Cs2PdF6 (P-3m1)
functional: r2SCAN+D3(BJ)-ATM
lowest optical phonon at the zone centre (negative if imaginary): 60.43 cm⁻¹
mean electronic relative permittivity: 2.570
long-wavelength refractive index (mean over directions): 1.603
birefringence (extraordinary less ordinary index): -0.035

Cs2AuScH6 (Cm)
functional: PET-OMat-S (machine-learned potential)
lowest optical phonon at the zone centre (negative if imaginary): 33.63 cm⁻¹

Ge3Si2C (P3m1)
functional: GFN1-xTB (tight binding)
lowest optical phonon at the zone centre (negative if imaginary): 55.95 cm⁻¹

Cr3Si-type V3Au
functional: PBEsol+DMFT
largest lasting moment of a d shell in the paramagnet: 0.491 μB
largest instantaneous moment of a d shell: 1.973 μB
mass enhancement of the quasiparticles: 1.486

ZnS (P63mc), under uniaxial strain of +0.5% in the [1-100] direction
functional: CAM-B3LYP
theoretical smallest direct gap: 5.978 eV
experimental value: unstrained ZnS (zincblende, F-43m): band gap 3.7 eV (300 K)

Ga2GeSe (I-42d)
functional: BEEF-vdW
volume: 25 Å³ per atom

K2MgBrClI2 (Immm)
functional: LDA
formation energy: -1.8 eV per atom

Ta2NbMo3 (P4/mmm)
functional: HSE06
density of states within about 0.4 eV of the Fermi level: 0.615 states/eV per atom

YPdP (P63/mmc)
functional: vdW-DF3-opt2
lowest optical phonon at the zone centre (negative if imaginary): 28.80 cm⁻¹

Sn4GeTe5 (I4), [100]–[001] shear strain: +3.38%
functional: r2SCAN
mean distance to the nearest neighbour: 2.958 Å
shortest distance from Ge to its first shell of neighbours: 2.793 Å
longest distance from Ge to its first shell of neighbours: 3.301 Å

LuZnGa5 (P4/mmm)
functional: r2SCAN
density of states within about 0.2 eV of the Fermi level: 0.286 states/eV per atom

MoRh6Ga (P4/mmm)
functional: LDA
density of states within about 0.4 eV of the Fermi level: 0.760 states/eV per atom

CuSbTe2 (Pnma)
functional: PBEsol
shear modulus (Hill average): 20.04 GPa
Young's modulus (Hill average): 51.97 GPa
Poisson's ratio (Hill average): 0.297
longitudinal speed of sound in a polycrystal: 3.249 km/s
transverse speed of sound in a polycrystal: 1.747 km/s

AlBN2 (Pmn21), ε_biax = +1% in the (100) plane
functional: PBEsol
theoretical smallest direct gap: 4.447 eV

BaMgZn2Ga2 (P-3m1)
functional: optB88-vdW
remark: doubtful: it includes the strain energy of another functional's geometry
formation energy: -0.3 eV per atom

L12 Pt3Ni (Pm-3m)
functional: EAM (force field)
lowest optical phonon at the zone centre (negative if imaginary): 105.8 cm⁻¹